Simulation summary

A Zn atom (neighbours O at 1.91, 1.97, 2.02 and 2.15 Å; nearest metal Ga at 2.80 Å; 4.22 Å from the defect) at an O vacancy holding one H (charge 0; as H on metal; the missing O was bonded to 2 Ga and 1 Zn; nearest metals Ga at 1.9 Å, Zn at 2.5 Å, Ga at 2.9 Å, Ga at 3.0 Å and In at 3.6 Å) in non-crystalline InGaZnO<sub>4</sub> was studied in HSE06 on r2SCAN geometries (remark: not checked against measurements; a learned potential made the glass; the isotropic part lacks core polarization; this form is never the stable one in HSE06), where its ⁶⁷Zn isotropic hf coupling equals 24.2 MHz, its smallest-magnitude ⁶⁷Zn A-tensor principal component equals 16.8 MHz, its intermediate-magnitude principal value of the ⁶⁷Zn hyperfine tensor equals 22.8 MHz and its zinc-67 principal hyperfine parameter A of largest magnitude equals 32.8 MHz.